Simulation summary

Calculations on HgCd2Te3 (Cmc21, #36) with r2SCAN + spin-orbit coupling (remark: The undoped crystal's own electrons and holes change the coefficient by 10 μV/K or more up to 10¹⁸ per cm³ at 600 K and up to 10¹⁹ at 900 K, and the second set's often at heavier doping and lower temperature too. Those values, of which some even have their sign reversed, hang on the gap, and on giving electrons and holes the same relaxation time. r2SCAN usually makes a gap too narrow. HSE06 gives these bands a gap of 0.76 eV) yield a S (undoped, τ ∝ 1/DOS, 300 K) of -733 uV/K, a S (undoped, τ ∝ 1/DOS, 600 K) of -355 uV/K and a S (undoped, τ ∝ 1/DOS, 900 K) of -232 uV/K.